r2SCAN+rVV10 predicts that (111)-oriented polar orthorhombic HfO2 (space group Pca2_1) between short-circuited (0001)-oriented ruthenium electrodes (6 cation planes thick, hcp Ru strained to fit the film, abrupt single-domain model, polarization counted from cubic fluorite, polarized from bottom to top, with one O vacancy just under cation plane 2 from the bottom (by its place in the cubic fluorite), on a site that is fourfold in the bulk, one per 45 Å², neutral cell, planes counted from the interface that the polarization points away from) (remark: not checked against measurements) has a density of states at the Fermi level in cation plane 1 of 0.11 per eV per cation, a density of states at the Fermi level in cation plane 2 of 0.013 per eV per cation, a density of states at the Fermi level in cation plane 3 of 0.00068 per eV per cation, a density of states at the Fermi level in cation plane 4 of 0.00041 per eV per cation, a density of states at the Fermi level in cation plane 5 of 0.0073 per eV per cation and a density of states at the Fermi level in cation plane 6 of 0.15 per eV per cation.